Relaxed structures from a DFT study of interstitial Cu at the threading edge (a-type) dislocation in ZnO (P63mc)

They can include metastable forms and reference structures, such as a clean host or a free molecule. Learned potentials proposed many of the starting structures, and made any amorphous part.

The defect in the dipole's cell (CuO340Zn340, charge -1), relaxed in r2SCAN:
681
Lattice="27.3351 0 0 1.646 28.0585 -0.0001 0 0 10.4225" pbc="T T T"
Zn 16.118 0.373 0.007
Zn 12.681 0.593 0.01
Zn 9.286 0.683 0.007
Zn 14.453 3.155 0.001
Zn 10.999 3.395 0.004
Zn 18.196 8.531 -0.001
Zn 15.11 8.708 -0.001
Zn 19.852 11.346 0.001
Zn 16.818 11.537 0.001
Zn 18.402 14.368 0
Zn 15.407 14.6 0.002
Zn 19.985 17.185 0.002
Zn 16.986 17.429 0.015
Zn 13.951 17.608 0.012
Zn 10.848 17.708 0.002
Zn 18.671 20.24 0.048
Zn 15.593 20.395 0.024
Zn 12.449 20.499 0.013
Zn 20.89 22.832 0.043
Zn 17.48 23.09 0.026
Zn 14.181 23.226 0.017
Zn 10.894 23.289 0.004
Zn 19.403 25.645 0.022
Zn 15.974 25.871 0.018
Zn 12.598 25.994 0.011
Zn 24.437 19.648 0.159
O 25.194 22.838 1.729
O 27.238 20.166 1.849
O 6.431 8.997 1.933
O 12.148 8.997 1.944
O 9.29 9.293 1.891
O 22.939 11.275 1.95
O 26.03 11.326 1.939
O 1.742 11.514 1.938
O 4.734 11.777 1.935
O 7.723 12.042 1.928
O 10.853 12.045 1.936
O 24.471 14.142 1.913
O 21.43 14.193 1.948
O 27.49 14.326 1.914
O 3.152 14.576 1.922
O 6.17 14.808 1.936
O 9.287 14.892 1.948
O 22.976 17.026 1.896
O 25.939 17.13 1.852
O 1.585 17.379 1.89
O 4.612 17.593 1.928
O 7.716 17.704 1.949
O 2.962 20.364 1.91
O 6.098 20.483 1.942
O 28.397 23.027 1.862
O 4.333 23.179 1.931
O 26.346 25.548 1.931
O 2.469 25.758 1.941
O 19.557 0.144 1.988
O 22.91 0.114 1.971
O 26.337 0.241 1.962
O 2.458 0.429 1.968
O 16.116 0.357 1.997
O 5.895 0.617 1.985
O 12.679 0.585 2.002
O 9.288 0.682 1.999
O 17.882 2.941 1.988
O 21.241 2.859 1.979
O 24.596 2.87 1.972
O 0.674 2.986 1.972
O 14.453 3.142 1.996
O 4.125 3.172 1.981
O 7.584 3.409 2.004
O 11.001 3.399 2.01
O 19.609 5.644 1.979
O 22.923 5.604 1.972
O 26.252 5.641 1.968
O 2.295 5.768 1.97
O 16.269 5.76 1.985
O 5.732 5.994 1.981
O 12.849 5.987 1.992
O 9.292 6.362 2.021
O 21.345 8.439 1.967
O 24.522 8.429 1.958
O 18.195 8.542 1.973
O 27.69 8.52 1.954
O 3.466 8.711 1.952
O 15.106 8.72 1.971
O 19.86 11.365 1.965
O 16.821 11.546 1.968
O 13.837 11.791 1.959
O 18.409 14.376 1.964
O 15.415 14.611 1.968
O 12.401 14.819 1.959
O 19.983 17.188 1.957
O 16.989 17.44 1.979
O 13.954 17.615 1.973
O 10.85 17.71 1.964
O 21.66 20.019 1.954
O 18.67 20.245 2.004
O 15.589 20.399 1.986
O 9.273 20.528 1.963
O 12.448 20.499 1.977
Cu 24.48 21.024 2.02
O 20.838 22.825 2.045
O 17.459 23.089 1.998
O 14.174 23.221 1.99
O 7.616 23.267 1.96
O 10.896 23.283 1.978
O 22.887 25.374 1.98
O 19.397 25.627 2.012
O 5.877 25.924 1.963
O 15.968 25.861 2.003
O 9.245 26.006 1.982
O 12.597 25.986 1.995
Zn 24.497 15.989 2.537
Zn 27.508 16.186 2.54
Zn 23.172 18.897 2.476
Zn 25.771 18.99 2.454
Zn 1.482 19.233 2.527
Zn 26.851 22.013 2.53
Zn 2.717 22.214 2.536
Zn 24.661 24.56 2.531
Zn 28.118 24.862 2.532
Zn 19.548 2.028 2.601
Zn 22.92 1.992 2.592
Zn 26.327 2.113 2.589
Zn 16.126 2.238 2.61
Zn 2.437 2.302 2.594
Zn 5.897 2.499 2.605
Zn 12.678 2.47 2.616
Zn 9.289 2.565 2.618
Zn 21.258 4.73 2.6
Zn 24.594 4.741 2.595
Zn 17.917 4.816 2.606
Zn 0.63 4.856 2.594
Zn 4.05 5.039 2.6
Zn 14.52 5.013 2.612
Zn 7.536 5.281 2.627
Zn 11.046 5.273 2.631
Zn 19.742 7.506 2.607
Zn 22.932 7.469 2.6
Zn 26.132 7.506 2.595
Zn 1.97 7.614 2.595
Zn 16.593 7.607 2.611
Zn 5.059 7.773 2.598
Zn 13.517 7.769 2.611
Zn 7.974 8.06 2.627
Zn 10.602 8.057 2.63
Zn 21.374 10.298 2.602
Zn 24.502 10.289 2.591
Zn 18.28 10.401 2.609
Zn 27.615 10.379 2.585
Zn 3.333 10.566 2.584
Zn 15.238 10.576 2.606
Zn 6.325 10.838 2.58
Zn 12.25 10.84 2.593
Zn 9.287 11.094 2.578
Zn 22.94 13.13 2.581
Zn 19.861 13.223 2.599
Zn 26.04 13.181 2.566
Zn 1.739 13.373 2.565
Zn 16.832 13.405 2.604
Zn 4.739 13.628 2.574
Zn 13.833 13.642 2.603
Zn 7.751 13.874 2.591
Zn 10.82 13.876 2.601
Zn 21.436 16.049 2.591
Zn 18.408 16.234 2.607
Zn 3.163 16.432 2.557
Zn 15.412 16.466 2.613
Zn 6.193 16.654 2.584
Zn 9.282 16.736 2.601
Zn 12.373 16.664 2.611
Zn 20.106 19.037 2.604
Zn 17.084 19.296 2.635
Zn 4.555 19.447 2.567
Zn 13.992 19.469 2.616
Zn 7.692 19.558 2.59
Zn 10.851 19.563 2.606
Zn 19.068 22.083 2.616
Zn 5.986 22.341 2.572
Zn 15.79 22.253 2.611
Zn 9.255 22.388 2.595
Zn 12.521 22.358 2.607
Zn 21.083 24.693 2.614
Zn 17.63 24.944 2.624
Zn 4.203 25.038 2.565
Zn 7.575 25.132 2.589
Zn 10.914 25.148 2.606
Zn 14.255 25.085 2.614
Zn 22.881 27.278 2.588
Zn 26.298 27.409 2.574
Zn 19.436 27.51 2.606
Zn 2.416 27.623 2.576
Zn 15.994 27.738 2.613
Zn 5.86 27.797 2.589
Zn 9.249 27.879 2.606
Zn 12.608 27.861 2.615
Zn 22.143 21.654 3.046
O 24.102 21.481 3.838
O 22.901 18.727 4.407
O 25.865 18.927 4.401
O 7.962 7.973 4.546
O 27.621 10.367 4.548
O 3.34 10.553 4.547
O 6.33 10.825 4.538
O 9.288 11.077 4.521
O 22.934 13.099 4.541
O 26.049 13.157 4.526
O 1.755 13.353 4.53
O 4.754 13.613 4.538
O 7.759 13.858 4.543
O 24.492 15.945 4.49
O 21.375 15.969 4.543
O 27.519 16.154 4.498
O 3.176 16.415 4.523
O 6.201 16.64 4.545
O 1.505 19.221 4.491
O 4.565 19.437 4.535
O 26.857 22.012 4.487
O 2.73 22.219 4.521
O 24.631 24.666 4.517
O 28.123 24.899 4.527
O 22.921 2.018 4.581
O 19.543 2.06 4.59
O 26.33 2.143 4.574
O 2.439 2.33 4.58
O 16.118 2.27 4.598
O 5.897 2.513 4.596
O 12.672 2.486 4.607
O 9.287 2.571 4.608
O 21.259 4.745 4.581
O 17.916 4.832 4.588
O 24.595 4.758 4.575
O 0.63 4.876 4.574
O 14.516 5.029 4.596
O 4.051 5.056 4.583
O 7.544 5.276 4.611
O 11.034 5.268 4.616
O 19.741 7.504 4.574
O 22.931 7.47 4.568
O 26.131 7.508 4.561
O 1.97 7.615 4.557
O 16.592 7.603 4.575
O 5.057 7.768 4.555
O 13.518 7.759 4.568
O 10.616 7.97 4.551
O 21.368 10.282 4.565
O 24.503 10.277 4.553
O 18.267 10.38 4.572
O 15.227 10.556 4.571
O 12.244 10.825 4.552
O 19.833 13.181 4.561
O 16.801 13.372 4.571
O 13.815 13.624 4.568
O 10.811 13.86 4.553
O 18.346 16.175 4.57
O 15.381 16.445 4.58
O 9.279 16.725 4.56
O 12.356 16.65 4.572
O 19.913 18.938 4.552
O 17.014 19.278 4.601
O 13.956 19.458 4.585
O 7.691 19.551 4.558
O 10.836 19.556 4.574
O 18.86 22.099 4.592
O 5.989 22.344 4.554
O 15.705 22.259 4.595
O 9.246 22.392 4.574
O 12.489 22.361 4.587
O 21.027 24.769 4.616
O 17.599 24.989 4.617
O 4.207 25.059 4.556
O 7.574 25.148 4.576
O 14.238 25.109 4.603
O 10.908 25.163 4.592
O 22.864 27.323 4.587
O 26.301 27.448 4.564
O 19.419 27.567 4.598
O 2.42 27.657 4.564
O 5.861 27.82 4.578
O 15.983 27.772 4.604
O 9.247 27.896 4.594
O 12.602 27.88 4.603
O 21.728 21.633 4.887
Zn 9.29 6.392 5.135
Zn 22.955 16.963 5.149
Zn 25.922 17.134 5.118
Zn 1.572 17.382 5.145
Zn 24.277 19.986 5.09
Zn 27.209 20.172 5.085
Zn 24.966 22.73 5.053
Zn 22.912 0.12 5.185
Zn 19.556 0.166 5.203
Zn 26.33 0.253 5.183
Zn 2.451 0.449 5.194
Zn 16.107 0.389 5.218
Zn 5.888 0.629 5.206
Zn 12.673 0.603 5.222
Zn 9.282 0.689 5.218
Zn 21.244 2.869 5.201
Zn 24.597 2.88 5.194
Zn 0.671 3.002 5.192
Zn 17.882 2.956 5.206
Zn 4.122 3.19 5.199
Zn 14.449 3.16 5.212
Zn 7.582 3.407 5.21
Zn 10.996 3.399 5.215
Zn 19.608 5.644 5.201
Zn 22.925 5.606 5.197
Zn 26.253 5.646 5.189
Zn 2.3 5.775 5.181
Zn 16.261 5.761 5.196
Zn 5.749 6.006 5.169
Zn 12.828 5.996 5.179
Zn 21.346 8.43 5.204
Zn 24.522 8.424 5.196
Zn 18.196 8.527 5.209
Zn 27.688 8.514 5.19
Zn 3.461 8.704 5.191
Zn 15.108 8.705 5.21
Zn 6.434 8.992 5.187
Zn 12.144 8.989 5.197
Zn 9.289 9.275 5.16
Zn 19.852 11.34 5.209
Zn 22.94 11.261 5.198
Zn 26.033 11.319 5.186
Zn 1.744 11.508 5.181
Zn 16.814 11.525 5.212
Zn 4.735 11.77 5.183
Zn 13.834 11.779 5.204
Zn 7.725 12.032 5.186
Zn 10.847 12.033 5.194
Zn 21.416 14.145 5.198
Zn 24.474 14.129 5.17
Zn 18.391 14.338 5.211
Zn 27.494 14.32 5.157
Zn 3.155 14.571 5.169
Zn 15.405 14.595 5.21
Zn 6.171 14.801 5.186
Zn 12.391 14.809 5.209
Zn 9.282 14.886 5.2
Zn 19.942 17.122 5.216
Zn 16.976 17.423 5.216
Zn 4.603 17.589 5.175
Zn 13.941 17.608 5.22
Zn 7.708 17.702 5.198
Zn 10.84 17.707 5.212
Zn 18.627 20.253 5.225
Zn 2.943 20.366 5.156
Zn 15.554 20.405 5.233
Zn 6.084 20.485 5.189
Zn 9.259 20.532 5.208
Zn 12.428 20.502 5.222
Zn 28.366 23.036 5.168
Zn 17.351 23.126 5.249
Zn 4.314 23.187 5.178
Zn 14.13 23.241 5.231
Zn 7.6 23.277 5.2
Zn 10.876 23.294 5.217
Zn 22.865 25.39 5.179
Zn 26.321 25.539 5.16
Zn 19.368 25.693 5.23
Zn 2.451 25.773 5.172
Zn 5.865 25.939 5.193
Zn 15.948 25.895 5.231
Zn 9.235 26.019 5.21
Zn 12.585 26.004 5.223
Zn 21.504 19.805 5.273
Zn 20.515 22.974 5.322
O 24.33 19.952 6.983
O 27.265 20.185 7.046
O 25.055 22.859 6.972
O 6.431 8.997 7.144
O 9.289 9.292 7.102
O 26.032 11.318 7.149
O 1.744 11.51 7.148
O 4.735 11.777 7.146
O 7.723 12.042 7.139
O 10.851 12.044 7.147
O 24.471 14.119 7.125
O 27.495 14.314 7.12
O 3.154 14.576 7.135
O 6.17 14.807 7.147
O 22.944 16.939 7.099
O 25.938 17.106 7.074
O 1.589 17.386 7.11
O 4.615 17.592 7.138
O 2.974 20.365 7.117
O 28.349 23.013 7.134
O 26.351 25.582 7.147
O 22.907 0.126 7.18
O 19.548 0.159 7.2
O 26.343 0.253 7.173
O 2.457 0.428 7.181
O 16.108 0.367 7.209
O 5.893 0.617 7.196
O 12.675 0.589 7.214
O 9.285 0.683 7.211
O 17.878 2.946 7.199
O 21.24 2.865 7.189
O 24.598 2.873 7.183
O 0.677 2.99 7.182
O 14.449 3.145 7.207
O 4.125 3.172 7.192
O 7.583 3.409 7.215
O 10.999 3.4 7.221
O 19.607 5.643 7.19
O 22.923 5.604 7.183
O 26.253 5.641 7.179
O 2.297 5.768 7.181
O 16.266 5.759 7.196
O 5.733 5.994 7.192
O 12.847 5.987 7.203
O 9.291 6.362 7.233
O 21.344 8.434 7.177
O 24.523 8.425 7.169
O 18.192 8.536 7.183
O 27.692 8.517 7.164
O 3.467 8.71 7.163
O 15.103 8.717 7.182
O 12.146 8.996 7.155
O 19.852 11.348 7.174
O 22.938 11.264 7.161
O 16.815 11.538 7.18
O 13.835 11.789 7.169
O 21.412 14.152 7.155
O 18.396 14.355 7.178
O 15.409 14.606 7.178
O 12.397 14.817 7.17
O 9.285 14.891 7.159
O 19.94 17.155 7.177
O 16.97 17.431 7.187
O 13.943 17.615 7.184
O 7.715 17.705 7.16
O 10.845 17.71 7.175
O 21.528 19.857 7.215
O 18.614 20.25 7.201
O 15.553 20.408 7.199
O 6.1 20.484 7.153
O 9.268 20.53 7.174
O 12.432 20.503 7.188
O 17.414 23.1 7.228
O 4.316 23.174 7.151
O 14.152 23.23 7.206
O 7.607 23.268 7.174
O 10.885 23.286 7.192
O 22.852 25.405 7.188
O 19.381 25.658 7.22
O 2.461 25.755 7.156
O 5.872 25.923 7.176
O 15.958 25.87 7.215
O 9.241 26.007 7.194
O 12.591 25.991 7.206
O 20.667 22.914 7.297
Zn 26.65 21.985 7.583
Zn 24.499 15.97 7.739
Zn 27.514 16.176 7.733
Zn 25.832 18.992 7.652
Zn 1.484 19.249 7.733
Zn 2.684 22.207 7.742
Zn 24.642 24.583 7.681
Zn 28.099 24.858 7.743
Zn 19.546 2.04 7.813
Zn 22.919 2.001 7.801
Zn 26.33 2.122 7.8
Zn 16.122 2.246 7.823
Zn 2.437 2.302 7.805
Zn 5.897 2.498 7.817
Zn 12.675 2.473 7.829
Zn 9.288 2.566 7.831
Zn 21.258 4.734 7.812
Zn 24.595 4.744 7.806
Zn 17.916 4.819 7.818
Zn 0.632 4.859 7.806
Zn 4.051 5.039 7.812
Zn 14.517 5.015 7.824
Zn 7.536 5.281 7.838
Zn 11.044 5.274 7.844
Zn 19.74 7.505 7.819
Zn 22.932 7.469 7.812
Zn 26.133 7.505 7.806
Zn 1.972 7.614 7.806
Zn 16.59 7.605 7.824
Zn 5.059 7.773 7.809
Zn 13.514 7.767 7.823
Zn 7.974 8.059 7.838
Zn 10.601 8.056 7.841
Zn 21.371 10.292 7.813
Zn 24.503 10.285 7.802
Zn 18.273 10.392 7.822
Zn 27.618 10.375 7.796
Zn 3.335 10.564 7.795
Zn 15.232 10.571 7.819
Zn 6.325 10.838 7.792
Zn 12.247 10.838 7.804
Zn 9.286 11.092 7.789
Zn 22.937 13.118 7.793
Zn 19.844 13.199 7.816
Zn 26.046 13.173 7.775
Zn 1.744 13.369 7.775
Zn 16.816 13.392 7.819
Zn 4.74 13.628 7.785
Zn 13.826 13.639 7.814
Zn 7.75 13.872 7.802
Zn 10.816 13.874 7.812
Zn 21.393 16.002 7.787
Zn 18.366 16.204 7.825
Zn 3.165 16.434 7.768
Zn 15.393 16.46 7.822
Zn 6.193 16.653 7.795
Zn 9.278 16.735 7.812
Zn 12.363 16.661 7.822
Zn 23.046 18.771 7.758
Zn 17.032 19.288 7.827
Zn 4.558 19.446 7.776
Zn 13.966 19.465 7.83
Zn 7.69 19.557 7.802
Zn 10.84 19.562 7.819
Zn 22.047 21.611 7.792
Zn 5.975 22.341 7.784
Zn 15.752 22.255 7.837
Zn 9.247 22.389 7.809
Zn 12.505 22.358 7.824
Zn 4.196 25.036 7.776
Zn 17.625 24.959 7.833
Zn 7.571 25.133 7.802
Zn 14.248 25.093 7.83
Zn 10.91 25.151 7.82
Zn 22.875 27.3 7.795
Zn 26.3 27.432 7.78
Zn 19.429 27.532 7.826
Zn 2.413 27.621 7.787
Zn 15.99 27.745 7.83
Zn 5.858 27.796 7.801
Zn 9.247 27.88 7.819
Zn 12.605 27.864 7.829
Zn 19.956 18.981 7.879
Zn 18.98 22.067 7.88
Zn 21.068 24.741 7.857
O 25.922 18.882 9.615
O 26.742 21.97 9.613
O 6.333 10.825 9.75
O 9.29 11.077 9.733
O 26.055 13.151 9.738
O 1.768 13.344 9.741
O 4.76 13.612 9.749
O 24.495 15.933 9.701
O 21.377 15.978 9.746
O 27.557 16.127 9.698
O 3.188 16.416 9.734
O 23.001 18.737 9.709
O 1.508 19.23 9.706
O 4.572 19.437 9.746
O 22.325 21.755 9.691
O 2.703 22.209 9.733
O 24.635 24.626 9.711
O 28.107 24.882 9.745
O 22.921 2.023 9.791
O 19.543 2.054 9.804
O 26.33 2.143 9.787
O 2.438 2.325 9.792
O 16.122 2.258 9.812
O 5.898 2.51 9.807
O 12.676 2.479 9.82
O 9.289 2.567 9.821
O 21.257 4.745 9.793
O 17.915 4.83 9.8
O 24.594 4.76 9.787
O 0.63 4.875 9.786
O 14.518 5.025 9.808
O 4.051 5.053 9.795
O 7.545 5.274 9.823
O 11.036 5.266 9.828
O 19.739 7.505 9.786
O 22.93 7.47 9.78
O 26.131 7.508 9.773
O 1.972 7.614 9.769
O 16.593 7.604 9.788
O 5.059 7.765 9.766
O 13.521 7.759 9.78
O 7.964 7.971 9.758
O 10.618 7.969 9.762
O 21.365 10.284 9.777
O 24.502 10.276 9.765
O 18.268 10.384 9.786
O 27.624 10.363 9.759
O 3.345 10.549 9.758
O 15.232 10.562 9.784
O 12.247 10.826 9.764
O 22.929 13.1 9.755
O 19.833 13.189 9.778
O 16.814 13.388 9.786
O 13.821 13.627 9.779
O 7.764 13.858 9.755
O 10.816 13.861 9.765
O 18.388 16.217 9.79
O 15.398 16.451 9.791
O 6.21 16.641 9.756
O 9.286 16.727 9.772
O 12.366 16.653 9.784
O 20.076 19.04 9.833
O 17.074 19.283 9.802
O 13.986 19.461 9.8
O 7.7 19.553 9.771
O 10.852 19.559 9.788
O 5.984 22.345 9.766
O 15.786 22.255 9.821
O 9.256 22.393 9.788
O 12.52 22.361 9.805
O 17.629 24.964 9.826
O 4.201 25.054 9.767
O 7.575 25.146 9.788
O 14.254 25.098 9.817
O 10.915 25.16 9.804
O 22.875 27.319 9.799
O 19.43 27.536 9.819
O 26.297 27.451 9.777
O 2.416 27.647 9.776
O 5.86 27.816 9.79
O 15.992 27.755 9.82
O 9.249 27.893 9.806
O 12.607 27.873 9.816
O 19.073 22.08 9.867
O 21.075 24.735 9.856
Zn 25.093 22.805 10.241
Zn 9.291 6.391 10.347
Zn 25.962 17.064 10.312
Zn 1.585 17.383 10.348
Zn 27.225 20.177 10.299
Zn 28.312 23 10.306
Zn 22.912 0.132 10.401
Zn 19.56 0.159 10.416
Zn 26.332 0.256 10.396
Zn 2.448 0.443 10.403
Zn 5.889 0.625 10.417
Zn 21.242 2.87 10.414
Zn 24.598 2.883 10.406
Zn 0.672 3.002 10.405
Zn 17.883 2.953 10.419
Zn 4.122 3.186 10.41
Zn 7.583 3.405 10.421
Zn 19.607 5.645 10.413
Zn 22.923 5.607 10.409
Zn 26.253 5.646 10.401
Zn 2.301 5.774 10.394
Zn 16.261 5.761 10.408
Zn 5.749 6.004 10.381
Zn 12.831 5.995 10.391
Zn 21.345 8.431 10.416
Zn 24.522 8.423 10.407
Zn 27.69 8.511 10.402
Zn 3.463 8.701 10.404
Zn 6.435 8.991 10.398
Zn 12.145 8.989 10.408
Zn 9.291 9.274 10.372
Zn 22.938 11.26 10.409
Zn 26.035 11.313 10.398
Zn 1.749 11.501 10.394
Zn 4.737 11.77 10.394
Zn 13.835 11.781 10.417
Zn 7.727 12.032 10.398
Zn 10.849 12.033 10.406
Zn 24.478 14.113 10.38
Zn 21.415 14.152 10.414
Zn 27.508 14.3 10.374
Zn 3.16 14.571 10.379
Zn 6.176 14.801 10.398
Zn 12.395 14.81 10.421
Zn 9.286 14.887 10.412
Zn 22.951 16.924 10.373
Zn 4.614 17.589 10.389
Zn 7.716 17.703 10.41
Zn 21.684 20.046 10.405
Zn 2.956 20.363 10.371
Zn 6.092 20.486 10.4
Zn 9.27 20.532 10.421
Zn 4.298 23.18 10.38
Zn 7.602 23.273 10.409
Zn 22.889 25.395 10.395
Zn 26.324 25.559 10.366
Zn 2.442 25.76 10.381
Zn 5.862 25.933 10.403
Zn 9.239 26.014 10.421
